tetragonal Ti-W-Mo-Re compound Ti2W3Mo5Re4 (space group P4/mmm, tetragonal) was studied in PBEsol, where its density equals 14.67 g/cm³, its energy above competing phases equals 36 meV/atom and its states at Fermi level equals 0.63 per eV per atom.
tetragonal strontium copper silicide (SrCu2Si2) (space group I4/mmm, tetragonal) was studied in r2SCAN with the coupling to phonons, where its Sommerfeld coefficient γ in r2SCAN, with any correction for spin-orbit coupling equals 4.71 mJ/(mol K²).
Within r2SCAN+rVV10, monoclinic gold tantalum oxide (AuTaO3) (space group P2/m, monoclinic) is found to have a volume of 14.3 Å³ per atom.
Within r2SCAN, rhombohedral lanthanum protactinium oxide (LaPaO4) (space group R-3m, rhombohedral) is found to have a density of 8.48 g/cm³, an energy above competing phases of -139 meV/atom and a cohesive energy of 7.60 eV/atom.
tetragonal Zr10Co5Ir4CuSn2Bi8 (space group P-4, tetragonal) (temperature: 300) was studied in Boltzmann equation in PET-MAD, on a structure that the potential relaxed and DFT didn't, where its mean lattice thermal conductivity at 300 K by the Boltzmann equation in a learned potential equals 6.19 W/(m K), its lattice thermal conductivity in its best direction at 300 K by the Boltzmann equation in a learned potential equals 6.19 W/(m K), its lattice thermal conductivity in its worst direction at 300 K by the Boltzmann equation in a learned potential equals 6.18 W/(m K), its ratio of the best direction's lattice thermal conductivity to the worst's at 300 K by the Boltzmann equation in a learned potential equals 1.00, its mean lattice thermal conductivity with one isotope of each element at 300 K by the Boltzmann equation in a learned potential equals 6.22 W/(m K) and its mean width of the phonons, as a share of their frequency, at 300 K by the Boltzmann equation in a learned potential equals 0.67 %.
orthorhombic strontium silver niobium oxide (Sr2Ag4Nb3O10) (space group Cmmm, orthorhombic) was studied in r2SCAN+rVV10, where its density equals 6.40 g/cm³, its energy above competing phases equals 79 meV/atom, its cohesive energy equals 5.82 eV/atom and its states at Fermi level equals 0.09 per eV per atom.
hexagonal barium indium nitride (Ba3InN3) (space group P63/m, hexagonal) was studied in r2SCAN, where its formation energy equals -0.51 eV per atom.
Within r2SCAN, from the Fermi surface, ScNb (space group Pm-3m) is found to have a mean plasma frequency of 5.14 eV.
Within optB86b-vdW, orthorhombic GeS (space group Pnma) is found to have a net magnetic moment of 0.00 μB per atom.
Ca2FeOsO6 (space group P21/m) was studied in r2SCAN+U, where its computed Kane energy of the transition across the least direct gap equals 0.00 eV, its computed height of the onset of absorption above the band gap equals 0.41 eV, its birefringence at 589 nm equals 1.025 and its refractive index at 589 nm equals 2.55.
orthorhombic sodium trifluorostannate (NaSnF3) (space group Pnma, orthorhombic) was studied in r2SCAN, where its shear modulus equals 11 GPa and its Young's modulus equals 30 GPa.
Within r2SCAN, tetragonal thallium cadmium niobium oxide (Tl4CdNb2O8) (space group P-4, tetragonal) is found to have a computed Kane energy of the transition across the least direct gap of 1.44 eV.
Within r2SCAN, tetragonal Ti3NbC3N (space group P4/mmm, tetragonal) is found to have a computed band gap of 0.00 eV.
Within r2SCAN, tetragonal bismuth thorium telluride (BiThTe) (space group P4/nmm, tetragonal) is found to have a net magnetic moment of 0.00 μB per atom.
Within AMSET without the carriers' screening of phonons (r2SCAN's bands fitted to HSE06's, with spin-orbit coupling), tetragonal thorium aluminum carbide (ThAl4C4) (space group I4/m, tetragonal) (temperature: 900, bands: hse06, carriers: electrons, doping: 19) is found to have a mobility of electrons at 900 K by AMSET of 8 cm²/(V s), a mobility of electrons at 900 K by AMSET along the second-best axis of 5 cm²/(V s), a share of polar phonons in the pure crystal's scattering of electrons at 900 K of 98 %, a rate at which polar phonons scatter electrons in the pure crystal at 900 K of 363.5 per ps, a mobility with 10¹⁹ electrons per cm³ at 900 K by AMSET of 8 cm²/(V s) and a conductivity with 10¹⁹ electrons per cm³ at 900 K by AMSET of 43 S/cm.
Within HSEsol, tetragonal ordered Ga0.5Al0.5Sb (space group P-4m2, tetragonal) is found to have an electronic permittivity of 11.71, a lowest optical vibration at Γ of 64 cm⁻¹ and a highest vibration at Γ, with the longitudinal shift of 347 cm⁻¹.